[r2SCAN+rVV10] UP₂S₇ (Fddd, orthorhombic), (111) facet, terminated by half a plane of S over half a plane of S and S: E_surf = 0.28 J/m^2
[r2SCAN+rVV10] Mn2TaSe6 (C2/m), (40-1) surface, ending in Se (out of MnSe) over Mn (out of MnSe) and Se: E_surf = 0.32 J/m^2
[r2SCAN+rVV10] anorpiment (arsenic(III) sulfide) (P-1, triclinic), (011) facet, terminated by S over S, As, As and S: E_surf = 0.32 J/m^2
[r2SCAN] Bi₂S₆O₂₁ (P-1, triclinic), (100) facet, terminated by 2 O (out of SO₂) over O (out of SO), O, S (out of SO), S (out of SO₂) and 2 O: E_surf = 0.25 J/m^2
[r2SCAN] CaIrIn2Ga2 (Pmma), (101) surface, ending in half a plane of Ga over Ca: E_surf = 1.04 J/m^2
[r2SCAN] BaPt₃Au₂ (P6/mmm, hexagonal), (0001) facet, terminated by half a plane of BaAu₂ over 3 Pt: E_surf = 1.43 J/m^2
[r2SCAN+rVV10] MnPS₃ (manganese phosphorus trisulfide) (C2/m, monoclinic), (011) facet, terminated by half a plane of S over half a plane of S, MnP, half a plane of S and 2 S: E_surf = 0.36 J/m^2
[r2SCAN] MgGa₂O₄ (magnesium gallate) (P4₁22, tetragonal), (110) facet, terminated by half a plane of Ga over MgGaO₄ and Ga: E_surf = 1.57 J/m^2